In1 N5 Sc3 Y1 (#8), +2% biaxial strain in the (010) plane | PET-OMAD-S+D3(BJ) (machine-learned potential) | elastic strain energy: 11.75 meV atom⁻¹ | mean in-plane stress σ_∥ (positive = tensile): 7.887 GPa